- TiN(111)/o-Hf$_{0.5}$Zr$_{0.5}$O$_{2}$/TiN(111) heterostructure with extra O at an areal density of 5.6 nm⁻², added Si atom (bonded to 4 O at 1.62 to 1.66 Å; 3.2 Å into the orthorhombic Hf0.5Zr0.5O2 from the electrode's outer plane that the polarization points away from) at Si on Zr's site (3.2 Å into the orthorhombic Hf0.5Zr0.5O2 from the electrode's outer plane that the polarization points away from) in a stack: LAK ΔSCF on r2SCAN geometries (remark: atoms' shifts narrowly missed their lab check; one small model of the interface; the oxide has a head-to-head domain wall; the oxide's binding energies are probably too high) Si 2p BE (vs. E$_{F}$, calibrated to one measured line) 103.59 eV
- amorphous SiO2 between Mo(110) electrodes with 1.8 more O per nm², Si atom (bonded to 3 O at 1.64 to 1.70 Å and 1 N at 1.74 Å; bonded to the added N; 3.0 Å into the amorphous SiO2 from the electrode's outer plane) at N on O's site (1.5 Å outside the electrode's outer plane) in a stack: LAK ΔSCF on r2SCAN geometries (remark: atoms' shifts narrowly missed their lab check; one small model of the interface; the stack has a lower, rebuilt form; the oxide's binding energies are probably too high) Si 2p BE (vs. E$_{F}$, calibrated to one measured line) 102.70 eV
- a-HfO$_{2}$/a-SiO$_{2}$ capacitor with TiN(001) top and bottom electrodes and an extra 1.7 O atoms per nm², Si atom (bonded to 3 O at 1.61 to 1.66 Å and 1 Si at 2.41 Å; 1.4 Å from the defect's centre; 5.3 Å into the amorphous SiO2 from the electrode's outer plane) at an O vacancy (4.1 Å into the amorphous SiO2 from the electrode's outer plane) in a stack: r2SCAN ΔSCF (remark: atoms' shifts narrowly missed their lab check; one small model of the interface; the stack has a lower, rebuilt form; the oxide's binding energies are probably too high) Si 2p BE (vs. E$_{F}$, calibrated to one measured line) 103.29 eV
- a-SiO$_{2}$ between two TiN(001) contacts (1.7 extra O/nm²), Si atom (bonded to 2 O at 1.66 to 1.75 Å, 1 N at 1.90 Å and 1 Ti at 2.57 Å; 3.4 Å from the defect's centre; 2.0 Å into the amorphous SiO2 from the electrode's outer plane) at F on O's site (2.0 Å into the amorphous SiO2 from the electrode's outer plane) in a stack: LAK ΔSCF on r2SCAN geometries (remark: atoms' shifts narrowly missed their lab check; one small model of the interface; the oxide's binding energies are probably too high) Si 2p BE (vs. E$_{F}$, calibrated to one measured line) 101.64 eV
- amorphous InGaZnO$_{4}$ with an amorphous HfO$_{2}$ overlayer, added Si atom (bonded to 4 O at 1.59 to 1.67 Å; 3.4 Å into the amorphous InGaZnO4 from the interface) at Si on Ga's site with added H (charge +2; 2.6 Å into the amorphous InGaZnO4 from the interface) in a stack: r2SCAN ΔSCF on HSE06 geometries (remark: atoms' shifts narrowly missed their lab check; one small model of the interface; includes a wider rearrangement of the stack) XPS binding energy of Si 2p from the valence-band edge of amorphous InGaZnO$_{4}$, with single-line calibration to experiment 100.79 eV